## Hf2MgN (Cmcm), on the lattice of Hf2ZnN
HSE06 hybrid DFT results
computed energy gap: 0.00 eV